First-principles data

According to DD-RSH-CAM, Au at an interstitial site in HZO in Cmmm (remark: this charge state isn't settled) has an Au–O nearest-neighbour bond length for charge -2 of 2.34 Å and an Au–O nearest-neighbour bond length for charge -5 of 2.43 Å.

According to DD-RSH-CAM, Au on Ce's site in ceria (CeO2) in Fm-3m has an Au–O nearest-neighbour bond length for charge +1 of 2.05 Å, a Δr(Au) from the lattice site, q = +1 of 0.00 Å, an Au–O nearest-neighbour bond length for charge -1 of 1.97 Å, a Δr(Au) from the lattice site, q = -1 of 1.17 Å, an Au–O nearest-neighbour bond length for charge -3 of 2.58 Å and a Δr(Au) from the lattice site, q = -3 of 0.01 Å.

At the HSE level, Au on Zr's site in Pb2ZrTiO6 in R3m (remark: this charge state isn't settled) shows an Au–O nearest-neighbour bond length for charge +4 of 1.94 Å, a Δr(Au) from the lattice site, q = +4 of 0.30 Å, an Au–O nearest-neighbour bond length for charge +3 of 1.96 Å, a Δr(Au) from the lattice site, q = +3 of 0.27 Å, an Au–O nearest-neighbour bond length for charge +1 of 1.95 Å and a Δr(Au) from the lattice site, q = +1 of 0.30 Å.

At the HSE level, Au on Ti's site in cubic SrTiO3 in Pm-3m shows an Au–O nearest-neighbour bond length for charge +1 of 1.96 Å, a Δr(Au) from the lattice site, q = +1 of 0.00 Å, an Au–O nearest-neighbour bond length for charge -1 of 1.98 Å, a Δr(Au) from the lattice site, q = -1 of 0.01 Å, an Au–O nearest-neighbour bond length for charge -3 of 1.97 Å and a Δr(Au) from the lattice site, q = -3 of 0.99 Å.